hexagonal vanadium nitride [P-6m2], dissolved Ir, element-rich limits at μ_i = μ_i(pure element) or where a vacancy formation energy reaches zero, other compounds neglected | optB86b-vdW on r2SCAN geometries (remark: the same calculation in r2SCAN missed its lab check) | equilibrium activation energy of diffusion by V vacancies, from its most stable site (V-rich): 6.97 eV | equilibrium activation energy of diffusion by V vacancies, from its most stable site (N-rich): 4.23 eV
trigonal divanadium nitride [P-31m], dissolved Re, element-rich limits at μ_i = μ_i(pure element) or where a vacancy formation energy reaches zero, other compounds neglected | RPBE on r2SCAN geometries (remark: the same calculation in r2SCAN missed its lab check) | equilibrium activation energy of diffusion by V vacancies, from its most stable site (V-rich): 5.36 eV | equilibrium activation energy of diffusion by V vacancies, from its most stable site (N-rich): 4.09 eV